DFT results

Task: estimate the HISS result for interstitial H in amorphous In-Ga-Zn oxide (In:Ga:Zn = 5:1:6) (remark: a learned potential made the glass; not checked against measurements; some of its traps are shallow in r2SCAN, and may ionise in a larger cell).
Answer: standard deviation over sites of the energy as a hydroxyl beside two trapped electrons less that as a hydride (charge -1) 0.44 eV

Task: estimate the HSE06 (relaxed in HSE06) result for a-In-Ga-Zn-O (In:Ga:Zn = 2:1:1) containing an H_i defect (remark: a learned potential made the glass; not checked against measurements; some of its traps are shallow in r2SCAN, and may ionise in a larger cell).
Answer: standard deviation over sites of the energy as a hydroxyl beside two trapped electrons less that as a hydride (charge -1) 0.41 eV

Q: What does DD-PBE0 give for interstitial H in amorphous In-Ga oxide (In:Ga = 1:1) (remark: a learned potential made the glass; not checked against measurements; some of its traps are shallow in r2SCAN, and may ionise in a larger cell)?
A: The standard deviation over sites of the energy as a hydroxyl beside two trapped electrons less that as a hydride (charge -1) is 0.36 eV.

Q: What does HISS give for a-In-Ga-Zn-O (In:Ga:Zn = 10:1:1) containing an H_i defect (remark: a learned potential made the glass; not checked against measurements; some of its traps are shallow in r2SCAN, and may ionise in a larger cell)?
A: The standard deviation over sites of the energy as a hydroxyl beside two trapped electrons less that as a hydride (charge -1) is 0.41 eV.

Q: What does HISS give for a-In-Ga-O (In:Ga = 1:5) containing an H_i defect (remark: a learned potential made the glass; not checked against measurements; some of its traps are shallow in r2SCAN, and may ionise in a larger cell)?
A: The standard deviation over sites of the energy as a hydroxyl beside two trapped electrons less that as a hydride (charge -1) is 0.36 eV.

Q: What does DD-PBE0 give for a-InGaZnO₄ (cooled at 270 K/ps) with interstitial H (remark: a learned potential made the glass; not checked against measurements; some of its traps are shallow in r2SCAN, and may ionise in a larger cell)?
A: The standard deviation over sites of the energy as a hydroxyl beside two trapped electrons less that as a hydride (charge -1) is 0.42 eV.

Task: estimate the r2SCAN result for a-In-Zn-O (In:Zn = 5:1) containing an H_i defect (remark: a learned potential made the glass; not checked against measurements; some of its traps are shallow in r2SCAN, and may ionise in a larger cell).
Answer: standard deviation over sites of the energy as a hydroxyl beside two trapped electrons less that as a hydride (charge -1) 0.40 eV

Task: estimate the HSE06 (relaxed in HSE06) result for a-In-Ga-Zn-O (In:Ga:Zn = 2:1:2) containing an H_i defect (remark: a learned potential made the glass; not checked against measurements; some of its traps are shallow in r2SCAN, and may ionise in a larger cell).
Answer: standard deviation over sites of the energy as a hydroxyl beside two trapped electrons less that as a hydride (charge -1) 0.35 eV

Task: estimate the HSE06 (relaxed in HSE06) result for interstitial H in amorphous Ga-Zn oxide (Ga:Zn = 5:1) (remark: a learned potential made the glass; not checked against measurements; some of its traps are shallow in r2SCAN, and may ionise in a larger cell).
Answer: standard deviation over sites of the energy as a hydroxyl beside two trapped electrons less that as a hydride (charge -1) 0.32 eV

Q: What does DD-PBE0 give for a-In-Ga-Zn-O (In:Ga:Zn = 1:4:1) containing an H_i defect (remark: a learned potential made the glass; not checked against measurements; some of its traps are shallow in r2SCAN, and may ionise in a larger cell)?
A: The standard deviation over sites of the energy as a hydroxyl beside two trapped electrons less that as a hydride (charge -1) is 0.54 eV.

Q: What does HISS give for a-Ga-Zn-O (Ga:Zn = 1:1) containing an H_i defect (remark: a learned potential made the glass; not checked against measurements; some of its traps are shallow in r2SCAN, and may ionise in a larger cell)?
A: The standard deviation over sites of the energy as a hydroxyl beside two trapped electrons less that as a hydride (charge -1) is 0.47 eV.